BaCuSn2 (space group Cmcm), (001) slab, 6.9 Å thick; DFT (PBEsol); E_vac − EF: 3.77 eV
GdCu2Ge2 (space group I4/mmm), (100) slab, 4.0 Å thick; r2SCAN meta-GGA; E_vac − EF: 4.23 eV
Zr4RuRh (space group P4/mmm), (101) slab, 12.5 Å thick; HSE06 hybrid DFT; E_vac − EF: 2.99 eV
MgYRh4Sb2 (space group R-3m), (11-20) surface, 6.7 Å film; HSE06 hybrid DFT (remark: doubtful: the cells may differ in a second way, such as a distortion that only some of them made, so their differences needn't come from the stated change); E_vac − EF: 4.19 eV
HfRhAl (space group Pnma), (010) slab, 8.5 Å thick; HSE06 hybrid DFT; E_vac − EF: 4.52 eV
La2SbSe (space group R-3m), (11-20) slab, 8.9 Å thick; r2SCAN+SOC; E_vac − EF: 3.01 eV
MgZn2-type ScTc2, (10-10) slab, 4.5 Å thick; GAM; E_vac − EF: 3.55 eV
RuZnO4 (space group P2/c), (001) slab, 5.0 Å thick; DFT (PBEsol); E_vac − EF: 5.57 eV
Ca2Pd2Cu, thin film exposing the (100) face, roughly 7 angstroms thick, using the ordered phase's crystallographic axes, outermost calcium atoms replaced by strontium; DFT (PBEsol); E_vac − EF: 2.96 eV
Pd2Sn (space group P-62m), (10-10) surface, 12.8 Å film; DFT (PBEsol); E_vac − EF: 4.73 eV
V5Al (space group Cmmm), (100) slab, 8.6 Å thick; r2SCAN meta-GGA; E_vac − EF: 5.01 eV
V3S2, titanium dopant on a vanadium site (13-fold site) in a sheet, Ti doping level: 16.7%; DFT-LDA (remark: doubtful); E_vac − EF: 4.53 eV